DFT results

Cu (111), bare, reaction [C4H7O2]* + HfCl4 → Cl* + [C4H7O2]HfCl3* at a full inhibitor layer of butanoic acid (bound by nPrCOOH → C4H7O2* + ½ H2; 6.1 per nm²), cell footprint 1.48 nm² / r²SCAN+rVV10 / Bader charge of the reacting Cu atom at the transition state: 0.16 e / Bader charge of the reacting O atom at the transition state: -1.29 e / Bader charge of the reacting Hf atom at the transition state: 2.58 e / Bader charge of the reacting Cl atom at the transition state: -0.64 e